Compound; Case; Theory; Incipient Si–F bond distance [Å]; MBO(Si···F) for the bond being formed
the transition state of the gas-phase ligand exchange MoF5 + SiH2I2 → MoF4I + SiH2FI; doublet path; ωB97X-D3(BJ); 1.81; 0.58